Simulation summary

Task: estimate the transition-state theory on r2SCAN+rVV10 result for one Kr atom in Si40O40N18C10H14 model of amorphous SiOCN with 11 at.% hydrogen (bottleneck ring of one model cell (11 Si, 2 C, 2 N, 7 O), center-to-nearest-atom distance 2.29 Å in the undisturbed glass, minimum contact distance 2.47 Å (Kr···H)) (remark: not checked against measurements; the glass is a bond-switching model; may hold only below about 10^4 Pa; uncertain by an order of magnitude or more; a real film may be far more permeable).
Answer: log10 of that cell's dilute-gas permeability in mol/(m s Pa) at 25 °C -23.7

Q: What does transition-state theory on r2SCAN+rVV10 give for one Xe atom in OSG (SiCOH) with one methyl group per three Si atoms (modeled as Si30C10O55H30) (at the migration bottleneck of one glass model, centred 0.87 Å from the nearest atom before gas insertion, tightest contact 2.77 Å from guest Xe to host H) (remark: not checked against measurements; the glass is a bond-switching model; uncertain by an order of magnitude or more; a real film may be far more permeable)?
A: The log10 of that cell's dilute-gas permeability in mol/(m s Pa) at 25 °C is -29.4, the log10 of that cell's dilute-gas permeability in mol/(m s Pa) at 200 °C is -23.8 and the log10 of that cell's dilute-gas permeability in mol/(m s Pa) at 400 °C is -20.9.

Task: estimate the transition-state theory on r2SCAN+rVV10 result for one H2 molecule in Ta2O5 glass (remark: not checked against measurements; a learned potential made the glass; uncertain by an order of magnitude or more; a real film may be far more permeable; in some cells a lower path may be missing, or the top is approximate, as no saddle converged).
Answer: base-10 logarithm of the dilute-gas permeability P in mol/(m s Pa) at 25 °C, median across 5 cells -33.8, base-10 logarithm of the dilute-gas permeability P in mol/(m s Pa) at 200 °C, median across 5 cells -26.4 and base-10 logarithm of the dilute-gas permeability P in mol/(m s Pa) at 400 °C, median across 5 cells -22.6

Task: estimate the transition-state theory on r2SCAN+rVV10 result for one He atom in HfO2 glass (at the migration bottleneck of one glass model, inside a ring with 4 Hf and 4 O members, centred 1.89 Å from the nearest atom before gas insertion, tightest contact 2.09 Å from guest He to host O) (remark: not checked against measurements; a learned potential made the glass; the top is approximate, as no saddle converged; uncertain by an order of magnitude or more; a real film may be far more permeable).
Answer: log10 of that cell's dilute-gas permeability in mol/(m s Pa) at 25 °C -39.1, log10 of that cell's dilute-gas permeability in mol/(m s Pa) at 200 °C -29.7 and log10 of that cell's dilute-gas permeability in mol/(m s Pa) at 400 °C -24.9

Task: estimate the transition-state theory on rev-vdW-DF2 on r2SCAN+rVV10 geometries result for one Ar atom in hydrogenated amorphous silicon carbonitride (a-SiCN:H, 21 at.% H, Si46N32C26H28 cell) (remark: not checked against measurements; the glass is a bond-switching model; uncertain by an order of magnitude or more; a real film may be far more permeable).
Answer: base-10 logarithm of the dilute-gas permeability P in mol/(m s Pa) at 25 °C, median across 5 cells -61.9, base-10 logarithm of the dilute-gas permeability P in mol/(m s Pa) at 200 °C, median across 5 cells -44.3 and base-10 logarithm of the dilute-gas permeability P in mol/(m s Pa) at 400 °C, median across 5 cells -35.4

Task: estimate the transition-state theory on PBE0-D3(BJ) on r2SCAN+rVV10 geometries result for one NH3 molecule in Si4O5N2 glass (remark: not checked against measurements; a learned potential made the glass; uncertain by an order of magnitude or more; a real film may be far more permeable; in some cells a lower path may be missing, or one of the path's saddles is unconfirmed, so the barrier may be too low).
Answer: base-10 logarithm of the dilute-gas permeability P in mol/(m s Pa) at 200 °C, median across 5 cells -27.2, base-10 logarithm of the dilute-gas permeability P in mol/(m s Pa) at 400 °C, median across 5 cells -23.8 and base-10 logarithm of the dilute-gas permeability P in mol/(m s Pa) at 900 °C, median across 5 cells -20.2

Task: estimate the transition-state theory on r2SCAN on r2SCAN+rVV10 geometries result for one CO molecule in Si28B24N54C8H10 model of amorphous SiBCN with 8 at.% hydrogen (remark: not checked against measurements; the glass is a bond-switching model; for the intact gas, which may also react with the glass; may be too low, as a cell with no path isn't counted; uncertain by an order of magnitude or more; a real film may be far more permeable).
Answer: base-10 logarithm of the dilute-gas permeability P in mol/(m s Pa) at 200 °C, median across 4 cells -29.3 and base-10 logarithm of the dilute-gas permeability P in mol/(m s Pa) at 400 °C, median across 4 cells -25.2

Task: estimate the transition-state theory on PBE0-D3(BJ) on r2SCAN+rVV10 geometries result for one Ar atom in GeS2 glass (remark: not checked against measurements; a learned potential made the glass; uncertain by an order of magnitude or more; a real film may be far more permeable; in some cells the top is approximate, as no saddle converged, or what the saddle joins is unconfirmed, or the barrier is only a lower bound for its path).
Answer: base-10 logarithm of the dilute-gas permeability P in mol/(m s Pa) at 25 °C, median across 5 cells -22.3, base-10 logarithm of the dilute-gas permeability P in mol/(m s Pa) at 200 °C, median across 5 cells -19.2 and base-10 logarithm of the dilute-gas permeability P in mol/(m s Pa) at 400 °C, median across 5 cells -17.6

Task: estimate the transition-state theory on r2SCAN+rVV10 result for one Kr atom in organosilicate glass (SiCOH) with CH3/Si = 2/3 (Si27C18O45H54 model) (at the migration bottleneck of one glass model, centred 2.53 Å from the nearest atom before gas insertion, tightest contact 2.77 Å from guest Kr to host H) (remark: not checked against measurements; the glass is a bond-switching model; uncertain by an order of magnitude or more; a real film may be far more permeable).
Answer: log10 of that cell's dilute-gas permeability in mol/(m s Pa) at 25 °C -17.4, log10 of that cell's dilute-gas permeability in mol/(m s Pa) at 200 °C -16.1 and log10 of that cell's dilute-gas permeability in mol/(m s Pa) at 400 °C -15.3

Q: What does transition-state theory on r2SCAN+rVV10 give for one CH4 molecule in amorphous SiO2 of ordinary density, built by bond switching (at one cell's bottleneck, in a ring of 7 Si and 7 O atoms, centred 2.22 Å from the nearest atom of the undisturbed glass, closest contact H to O 2.11 Å) (remark: not checked against measurements; the glass is a bond-switching model; uncertain by an order of magnitude or more; a real film may be far more permeable)?
A: The log10 of that cell's dilute-gas permeability in mol/(m s Pa) at 25 °C is -46.9, the log10 of that cell's dilute-gas permeability in mol/(m s Pa) at 200 °C is -35.3, the log10 of that cell's dilute-gas permeability in mol/(m s Pa) at 400 °C is -29.4 and the log10 of that cell's dilute-gas permeability in mol/(m s Pa) at 900 °C is -23.4.

Task: estimate the transition-state theory on r2SCAN+rVV10 result for one HF molecule in amorphous silicon oxycarbide with 9% C and no H (modelled as Si42C10O64) (remark: not checked against measurements; the glass is a bond-switching model; for the intact gas, which may also react with the glass; uncertain by an order of magnitude or more; a real film may be far more permeable; in some cells a lower path may be missing, or one of the path's saddles is unconfirmed, so the barrier may be too low).
Answer: base-10 logarithm of the dilute-gas permeability P in mol/(m s Pa) at 200 °C, median across 5 cells -13.4, base-10 logarithm of the dilute-gas permeability P in mol/(m s Pa) at 400 °C, median across 5 cells -13.9 and base-10 logarithm of the dilute-gas permeability P in mol/(m s Pa) at 900 °C, median across 5 cells -14.2

Task: estimate the transition-state theory on r2SCAN+rVV10 result for one Ne atom in BPSG (Si28B6P4O75 model, Si:B:P = 14:3:2) (at the bottleneck window of one cell, a ring made up of 4 Si, 1 B, 2 P and 7 O, centered 2.02 Å from the nearest atom of the guest-free glass, shortest contact r(Ne···O) = 2.41 Å) (remark: not checked against measurements; the glass is a bond-switching model; the top is approximate, as no saddle converged; uncertain by an order of magnitude or more; a real film may be far more permeable).
Answer: log10 of that cell's dilute-gas permeability in mol/(m s Pa) at 25 °C -22.4, log10 of that cell's dilute-gas permeability in mol/(m s Pa) at 200 °C -19.3, log10 of that cell's dilute-gas permeability in mol/(m s Pa) at 400 °C -17.7 and log10 of that cell's dilute-gas permeability in mol/(m s Pa) at 900 °C -16.0

Q: What does transition-state theory on r2SCAN+rVV10 give for one NH3 molecule in a-C:H with a hydrogen content of 36 at.% (simulation cell C96H54) (passing through the 26-membered carbon ring at one cell's bottleneck, centered 1.48 Å from the nearest atom of the glass before gas insertion, closest approach N to H 1.78 Å) (remark: not checked against measurements; the glass is a bond-switching model; for the intact gas, which may also react with the glass; uncertain by an order of magnitude or more; a real film may be far more permeable)?
A: The log10 of that cell's dilute-gas permeability in mol/(m s Pa) at 200 °C is -42.7 and the log10 of that cell's dilute-gas permeability in mol/(m s Pa) at 400 °C is -34.8.

Q: What does transition-state theory on r2SCAN on r2SCAN+rVV10 geometries give for one NO molecule in Si44N62H26 supercell representing amorphous SiN:H with 20 at% H (remark: not checked against measurements; the glass is a bond-switching model; the search can miss sites where the gas takes an electron or reacts; for the intact gas, which may also react with the glass; uncertain by an order of magnitude or more; a real film may be far more permeable; in some cells the gas is partly an ion, which semilocal DFT favours, or the gas reacts beyond the saddle, or some of the gas's spin passes to the glass)?
A: The base-10 logarithm of the dilute-gas permeability P in mol/(m s Pa) at 25 °C, median across 5 cells is -53.4, the base-10 logarithm of the dilute-gas permeability P in mol/(m s Pa) at 200 °C, median across 5 cells is -39.6 and the base-10 logarithm of the dilute-gas permeability P in mol/(m s Pa) at 400 °C, median across 5 cells is -32.6.

Task: estimate the transition-state theory on r2SCAN+rVV10 result for one H2O molecule in amorphous Ga2O3 (at one cell's bottleneck, centred 1.86 Å from the nearest atom of the undisturbed glass, closest contact H to O 1.37 Å) (remark: not checked against measurements; a learned potential made the glass; for the intact gas, which may also react with the glass; the gas reacts beyond the saddle; one of the path's saddles is unconfirmed, so the barrier may be too low; uncertain by an order of magnitude or more; a real film may be far more permeable).
Answer: log10 of that cell's dilute-gas permeability in mol/(m s Pa) at 25 °C -53.4, log10 of that cell's dilute-gas permeability in mol/(m s Pa) at 200 °C -39.8 and log10 of that cell's dilute-gas permeability in mol/(m s Pa) at 400 °C -32.9

Q: What does transition-state theory on r2SCAN+rVV10 give for one Cl2 molecule in amorphous fluorinated silicon oxide (SiOF) with 7 at.% fluorine (simulation cell Si36F8O68) (passing through the bottleneck of one cell (ring of 11 Si and 11 O), centred 1.98 Å from the nearest atom of the undeformed glass, tightest contact Cl to F at 2.76 Å) (remark: not checked against measurements; the glass is a bond-switching model; uncertain by an order of magnitude or more; a real film may be far more permeable)?
A: The log10 of that cell's dilute-gas permeability in mol/(m s Pa) at 200 °C is -27.8, the log10 of that cell's dilute-gas permeability in mol/(m s Pa) at 400 °C is -24.2 and the log10 of that cell's dilute-gas permeability in mol/(m s Pa) at 900 °C is -20.4.